Simulation summary

Pt on top of a-HfSiO<sub>4</sub> by r2SCAN meta-GGA (remark: a learned potential made the glass; this method failed a lab check: effective work function on HfO₂) -> effective work function 5.32 eV
AlBa on amorphous SiO2 by r2SCAN meta-GGA (remark: a learned potential made the glass) -> effective work function 2.73 eV, work function of the parted electrode 2.26 eV, unrelaxed work of separation 2.21 J/m²
Ir<sub>3</sub>Hf on top of a-HfO<sub>2</sub> by r2SCAN meta-GGA (remark: a learned potential made the glass; this method failed a lab check: effective work function on HfO₂) -> effective work function 4.25 eV
LaPd on top of a-HfO<sub>2</sub> by r2SCAN meta-GGA (remark: a learned potential made the glass; this method failed a lab check: effective work function on HfO₂) -> effective work function 3.41 eV
Ir<sub>3</sub>Ta on top of a-Al<sub>2</sub>O<sub>3</sub> by r2SCAN meta-GGA (remark: a learned potential made the glass; this method failed a lab check: effective work function on HfO₂) -> effective work function 4.76 eV
Ta on top of a-ZrO<sub>2</sub> by r2SCAN meta-GGA (remark: a learned potential made the glass; this method failed a lab check: effective work function on HfO₂) -> effective work function 3.96 eV
CaLa on top of a-SiO<sub>2</sub> by r2SCAN meta-GGA (remark: a learned potential made the glass) -> effective work function 3.12 eV, work function of the parted electrode 2.70 eV
HfNi on amorphous HfO2 by r2SCAN meta-GGA (remark: a learned potential made the glass; this method failed a lab check: effective work function on HfO₂) -> effective work function 3.49 eV
Sr on top of a-HfSiO<sub>4</sub> by r2SCAN meta-GGA (remark: a learned potential made the glass; this method failed a lab check: effective work function on HfO₂) -> effective work function 3.63 eV
Pt3Si on amorphous HfSiO4 by r2SCAN meta-GGA (remark: a learned potential made the glass; this method failed a lab check: effective work function on HfO₂) -> effective work function 5.16 eV
Y<sub>3</sub>Pt on top of a-Al<sub>2</sub>O<sub>3</sub> by r2SCAN meta-GGA (remark: a learned potential made the glass; this method failed a lab check: effective work function on HfO₂) -> effective work function 3.39 eV
Pt<sub>3</sub>Y on top of a-HfSiO<sub>4</sub> by r2SCAN meta-GGA (remark: a learned potential made the glass; this method failed a lab check: effective work function on HfO₂) -> effective work function 4.49 eV